Simulation summary

Q: What does GGA-PBEsol give for orthorhombic W<sub>3</sub>TeO<sub>12</sub> (space group No. 47) (remark: doubtful: it includes the strain energy of another functional's geometry)?
A: The energy of formation is -1.82 eV/atom.

Q: What does MACE-MPA-0 (machine-learned potential) give for TaZr2NbO8 (space group P-4m2)?
A: The energy of formation is -2.99 eV/atom.

Task: estimate the GGA-PBEsol result for SnGeSe2 (space group P4/mmm).
Answer: energy of formation -0.30 eV/atom

Q: What does MS2 give for orthorhombic ordered In<sub>0.75</sub>Ga<sub>0.25</sub>As (space group No. 38) (remark: doubtful: it includes the strain energy of another functional's geometry)?
A: The energy of formation is -0.23 eV/atom.

Q: What does GGA-PBE give for trigonal Ge<sub>2</sub>V<sub>2</sub>Te<sub>5</sub> (space group No. 164) (remark: doubtful: it includes the strain energy of another functional's geometry)?
A: The energy of formation is -0.11 eV/atom.

Task: estimate the GGA-PBEsol result for orthorhombic Tl<sub>2</sub>Ga<sub>2</sub>SeTe<sub>3</sub> (space group No. 42).
Answer: energy of formation -0.37 eV/atom

Task: estimate the RPBE result for orthorhombic Pb<sub>3</sub>ZrTi<sub>2</sub>O<sub>9</sub> (space group No. 25) (remark: doubtful: it includes the strain energy of another functional's geometry).
Answer: energy of formation -2.20 eV/atom

Task: estimate the GGA-PBEsol result for monoclinic ZrGeSi<sub>4</sub>O<sub>12</sub> (space group No. 5).
Answer: energy of formation -2.73 eV/atom

Q: What does r2SCAN meta-GGA give for orthorhombic VWC<sub>2</sub> (space group No. 25)?
A: The energy of formation is -0.17 eV/atom.

Q: What does GGA-PBE give for orthorhombic Mg<sub>2</sub>Cd<sub>2</sub>SeTe<sub>3</sub> (space group No. 42)?
A: The energy of formation is -0.70 eV/atom.

Task: estimate the PBE+U result for tetragonal Li<sub>2</sub>VOF<sub>3</sub> (space group No. 76).
Answer: energy of formation -3.01 eV/atom

Task: estimate the r2SCAN+rVV10 result for BaCaSi4 (space group P-3m1).
Answer: energy of formation -0.43 eV/atom

Task: estimate the DFT-LDA result for rhombohedral PbZnSeTe (space group No. 160).
Answer: energy of formation -0.23 eV/atom

Task: estimate the DFT-LDA result for tetragonal GeSb<sub>2</sub>S<sub>4</sub> (space group No. 119) (remark: doubtful: it includes the strain energy of another functional's geometry).
Answer: energy of formation -0.29 eV/atom

Task: estimate the GGA-PBE result for PtNi3Si8 (space group P4/mmm).
Answer: energy of formation -0.35 eV/atom

Task: estimate the DFT-LDA result for hexagonal ordered Ta<sub>0.25</sub>Nb<sub>0.75</sub>C (space group No. 187).
Answer: energy of formation -0.46 eV/atom

Q: What does DFT-LDA give for orthorhombic HfGeO<sub>4</sub> (space group No. 59) (remark: doubtful: it includes the strain energy of another functional's geometry)?
A: The energy of formation is -2.77 eV/atom.

Q: What does GGA-PBEsol give for rhombohedral ordered Ge<sub>1.5</sub>Si<sub>1.5</sub>N<sub>4</sub> (space group No. 146) (remark: doubtful)?
A: The energy of formation is -0.58 eV/atom.

Task: estimate the PET-OMAD-S (machine-learned potential) result for trigonal YScAlN<sub>3</sub> (space group No. 156).
Answer: energy of formation -1.64 eV/atom

Task: estimate the PBE+U result for NaLiCoO2 (space group P21/c).
Answer: energy of formation -1.58 eV/atom

Q: What does PBE+U give for Li2FeBO4 (space group Pc)?
A: The energy of formation is -2.33 eV/atom.

Q: What does rVV10 give for tetragonal CsLiCaF<sub>4</sub> (space group No. 123)?
A: The energy of formation is -3.17 eV/atom.

Q: What does GGA-PBEsol give for orthorhombic CoPtNiAl<sub>3</sub> (space group No. 38)?
A: The energy of formation is -0.73 eV/atom.

Task: estimate the LAK result for W2CoAg (space group Pmmm) (remark: doubtful: it includes the strain energy of another functional's geometry).
Answer: energy of formation 0.67 eV/atom

Task: estimate the DFT-LDA result for cubic NiGe (space group No. 216).
Answer: energy of formation 0.38 eV/atom

Task: estimate the GGA-PBEsol result for hexagonal TiRuP (space group No. 189).
Answer: energy of formation -1.09 eV/atom

Q: What does PET-OMat-S (machine-learned potential) give for MnFeCo3Ni3 (space group P-4m2)?
A: The energy of formation is -0.04 eV/atom.

Q: What does revPBE give for monoclinic CoNiGe<sub>2</sub> (space group No. 4) (remark: doubtful: it includes the strain energy of another functional's geometry)?
A: The energy of formation is -0.12 eV/atom.

Q: What does PET-OMAD-S (machine-learned potential) give for filled skutterudite CaOs<sub>4</sub>Sb<sub>12</sub> (space group No. 204)?
A: The energy of formation is -0.11 eV/atom.

Task: estimate the r2SCAN+rVV10 result for tetragonal ordered Mo<sub>0.5</sub>W<sub>0.5</sub>O<sub>3</sub> (space group No. 99) (remark: doubtful: it includes the strain energy of another functional's geometry).
Answer: energy of formation -2.19 eV/atom

Task: estimate the SCAN result for orthorhombic MgHfH<sub>3</sub> (space group No. 63) (remark: doubtful: it includes the strain energy of another functional's geometry).
Answer: energy of formation -0.21 eV/atom

Task: estimate the MACE-MPA-0 (machine-learned potential) result for BAl3N4 (space group P-43m).
Answer: energy of formation -1.18 eV/atom